First-principles data

PW91 predicts that a sheet of GeBi2S2Te2 (remark: doubtful: the gap is so narrow that the bands may be crossed or inverted) has a theoretical band gap of 0.09 eV.

PBE gives rutile ZnF$_2$ in P4$_2$/mnm a lowest optical-branch frequency at the BZ center (negative for an imaginary mode) of 64.47 cm^-1.

PET-MAD-S 1.6 (machine-learned potential) predicts that the barium antimonide BaSb$_2$ in P6/mmm has a lowest optical-branch frequency at the BZ center (negative for an imaginary mode) of -32.30 cm^-1.

PBE gives ordered W$_{0.5}$Mo$_{0.5}$ in Cmmm (-2% biaxial strain in the (001) plane) (remark: doubtful: the k-mesh, or the interpolation on it, may be too coarse) a mean density of states in a window of roughly ±0.2 eV centred on E$_F$ of 0.569 states/eV per atom.

HSEsol gives TiSiO$_4$ in C2 (+1.5% biaxial strain in the (001) plane, other dimensions held) a theoretical band gap of 5.28 eV.

PBEsol gives the ruthenium arsenide RuAs$_4$ in P$\bar{1}$ a theoretical band gap of 0.37 eV.

PBE gives 2H-CuInO$_2$ in P6$_3$/mmc (+3.6% biaxial strain in the (0001) plane) a lowest optical-branch frequency at the BZ center (negative for an imaginary mode) of 35.94 cm^-1.

r2SCAN gives the barium strontium molybdenum oxide BaSrMo$_2$O$_6$ in P4/mmm (remark: doubtful: it includes the strain energy of another functional's geometry) an enthalpy of formation of -2.64 eV atom⁻¹.

PBEsol predicts that erbium orthoniobate in I-4m2 (-2% biaxial strain parallel to (001)) has a near-E$_F$ spin polarization of -100 %, a maximum local spin moment of 2.853 Bohr magnetons, a strain energy of 9.327 meV/atom and a mean in-plane stress σ$_∥$ (positive = tensile) of -5.193 GPa.

PBE predicts that a sheet of HfMoZr2Te8 has a near-E$_F$ spin polarization of 33.13 % and a maximum local spin moment of 0.869 Bohr magnetons.

r2SCAN gives Rh$_3$PtNi$_2$Al$_6$ intermetallic in P4mm (-1.5% biaxial strain in the (001) plane) a volume per atom of 12.9 Å3/atom.

PBE gives the cadmium zinc tungsten oxide CdZnW$_2$O$_8$ in P2 (remark: doubtful: it includes the strain energy of another functional's geometry) an enthalpy of formation of -1.94 eV atom⁻¹.